Simulation summary

oxygen interstitial defect in amorphous In-Ga-Zn oxide of metal composition In:Ga:Zn = 4:2:3, at a site where it rests at charge 0 as a peroxide ion, with O bonded to In at 2.14 Å, In at 2.25 Å, In at 2.34 Å, and O bonded to In at 2.15 Å, Fermi level at the conduction band minimum, against ½O2 by DD-PBE0 (remark: a learned potential made the glass; not checked against measurements, and a related check on crystals missed; one site in one model; includes a lasting rearrangement of the glass) => formation energy (charge -2) -1.07 eV
HfO2 (space group Pca2_1), tungsten on the hafnium site (W_{Hf}), charge 0, spin 1, about C1 symmetry, nucleus: O with 1 W at 2.04 Å and 2 Hf at 2.13 to 2.14 Å, 2.04 Å from the atom with the most spin by hybrid DFT (HSE06) (remark: the electron may be partly the host's own) => isotropic ¹⁷O hyperfine coupling a 1.95 MHz, axial ¹⁷O hyperfine coupling b (A∥ = a + 2b) 2.47 MHz, quadrupole coupling eQVzz/h of ¹⁷O 2.97 MHz, field-gradient asymmetry η 0.80, net spin on the atom (in its Voronoi cell) 0.077 electrons, net p spin on the atom (in its PAW sphere) 0.020 electrons
baddeleyite (ZrO2), scandium-scandium pair (Sc_{Zr}–Sc_{Zr}), charge -1, spin 1/2, about C1 symmetry, nucleus: O with 3 Zr at 2.05 to 2.20 Å, 2.72 Å from the atom with the most spin by hybrid DFT (HSE06) (remark: this charge is never the stable one) => principal ¹⁷O hyperfine value (smallest in size) -1.75 MHz, principal ¹⁷O hyperfine value (middle in size) -2.14 MHz, principal ¹⁷O hyperfine value (largest in size) -26.4 MHz, core-polarization part of the isotropic ¹⁷O hyperfine coupling 6.77 MHz
an extra Rh atom in amorphous Si2N2O, charge 0, mean over cells by DFT (r2SCAN) (remark: a learned potential made the glass) => Bader charge of Rh (at the transition state of migration) 0.00 e, net spin moment (at the transition state of migration) 1 μB, distance from Rh to its nearest atom (at the transition state of migration) 2.15 Å, strain energy of the glass (at the transition state of migration) 1.35 eV
PtSSe (S-Pt-Se upward) on ZrS2, AbC AcB stacked heterobilayer, site letters run upward, cations lowercase and anions uppercase, layers constrained to equal in-plane lattice constants by r²SCAN+rVV10 (remark: not checked against measurements) => interlayer spacing between the facing atomic planes 2.984 Å, electrostatic potential step (vacuum above minus below) 684.4 mV, interlayer shear mode of rigid layers 17.6 cm-1, interlayer breathing mode of rigid layers 35.0 cm-1, electron transfer from the lower layer to the upper 1.22 ×10¹² cm⁻²
(110) surface of CoF2, reaction Co* + 2 F* + Hhfac(g) → Co vacancy + CoF(hfac)(g) + HF(g) at a top Co atom (originally bonded to 5 F), cell area 1.25 nm² by HSE06-D3(BJ)//r²SCAN+rVV10 (remark: r2SCAN+rVV10 missed its lab check on which materials etch) => overall reaction energy per atom removed 3.43 eV
zircon-type ZrSiO4, iron on the silicon site (Fe_{Si}) by hybrid DFT (HSE06) (remark: a charge may not be stable; this method missed its lab check) => highest stable charge 2 e
(OH + H)/Si0.5Ge0.5(100) (one Si–OH and one Ge–H per dimer, alternate sides of the row), etch step (*GeH)(*Si)2Si(OH) + HF(g) + H2O(g) → (*GeH)(*Si)SiF(OH) + *SiH + H2O(g) (HF breaking the Si-Si back bond, with H2O as the proton's relay), scission of the 2.35 Å bond at the Si center initially coordinated by one O (1.66 Å), two Si (2.35, 2.36 Å) and one Ge (2.47 Å), 1.22 nm² cell by rev-vdW-DF2//r²SCAN+rVV10 (remark: r2SCAN+rVV10 missed its lab check on barriers; one random arrangement of the alloy; other bonds change too) => activation barrier (from the adsorbed state) 1.47 eV, transition-state energy (relative to the separated reactants) 0.22 eV, reverse barrier (from the adsorbed products) 1.29 eV, overall barrier (largest rise from any state to a later one, desorption included) 1.47 eV
reaction Ru(Me-amd)2(CO)2* → Ru(CH3NC(CH3)NCH2)(Me-amd)(CO)2* + H* on Al-terminated RuAl(100) precovered with 1.9 Me-amd per nm², 1.61 nm² cell, Me-amd: N,N'-dimethylacetamidinate by harmonic transition-state theory on RPBE//rev-vdW-DF2 (remark: may be too fast, as any rise to the separated fragments isn't counted; the reactant is unbound in this method, so this means little) => log10 of the forward rate constant in s⁻¹ (200 °C) 1.9, log10 of the forward rate constant in s⁻¹ (300 °C) 3.9, log10 of the forward rate constant in s⁻¹ (400 °C) 5.3
bare (110) face of W, one impact of a neutral 50 eV Ar atom, impact along the surface normal, aimed at 0.1 Å from the centre of the broadest gap between the top-lying atoms, b = 1.57 Å and b = 1.73 Å relative to two top W atoms, slab at 0 K by r²SCAN molecular dynamics (remark: one trajectory, not a mean) => kinetic energy of the atoms that stay (at the run's end, after 633 fs) 10.37 eV, gain in potential energy (at the run's end, after 633 fs) 11.70 eV, energy carried off by the damping that stands for the surrounding solid (at the run's end, after 633 fs) 19.05 eV
Ba5Ti4O13 (space group Fmm2) by HSE06 on r²SCAN+rVV10 geometries => calculated band gap 3.71 eV
C-type Y2O3, silicon-aluminum pair (Si_{Y}–Al_{Y}), charge +1, on the Y site with 6 O at 2.28 Å and the Y site with 6 O at 2.25 to 2.33 Å, atom: Al with 5 O at 1.84 to 2.07 Å, part of the defect by HSE06 ΔSCF on r²SCAN geometries (remark: such values missed their lab check, which had only other elements) => core-level Al 2p binding-energy shift (relative to Al on Y's site at charge 0) 0.15 eV
hydroxylated α-cristobalite SiO2(101) (single silanols, 4.9 OH/nm²), reaction O-Zr(C5H5)(OH)2* + H2O → O-Zr(OH)3* + CpH (co-reactant's ligand exchange; following O-H* + ZrCp(NMe2)3 → O-Zr(C5H5)(NMe2)2* + HNMe2 and then O-Zr(C5H5)(NMe2)2* + H2O → O-Zr(C5H5)(NMe2)(OH)* + HNMe2 and then O-Zr(C5H5)(NMe2)(OH)* + H2O → O-Zr(C5H5)(OH)2* + HNMe2; the grafted Zr is bonded to one O of the surface), simulation cell of area 1.63 nm² by HSE06-D3(BJ)//r²SCAN+rVV10 => lowest unoccupied level of the slab (after the step, with any gaseous product gone, relative to vacuum) -1.43 eV
HMDS molecule on a clean Ti(0001) surface, molecularly adsorbed at 0.84 per nm² by rev-vdW-DF2 (remark: the program warned about an electronic state; at best metastable, as a reacted form is lower in r2SCAN+rVV10) => shortest bond from adsorbate N to surface Ti 2.28 Å
amorphous In-Ga-Zn-O (In:Ga:Zn = 3:1:1), O vacancy with one H 2.2 Å away (charge 0; as H on metal; the missing O was bonded to 2 In and 1 Ga; the metals nearest to the vacant site are In at 1.7 Å, Ga at 1.9 Å, In at 2.9 Å, Zn at 3.2 Å and In at 3.4 Å) by hybrid DFT (HSE06) (remark: not checked against measurements; a learned potential made the glass; it may ionize in a larger cell) => energy relative to the mean of the two neighbouring charge states (positive if this form is never stable) 1.04 eV
C substituting for O, with extra H, close to the interface of amorphous Al2O3 with bixbyite-type In2O3(001), at a depth of 6.2 Å from interface 1 in bixbyite In2O3 by DFT (r2SCAN) (remark: one site in one model; one charge is only metastable; the same calculation in HSE06 missed its lab check) => transition level above valence band of bixbyite In2O3 (+1/0) 1.70 eV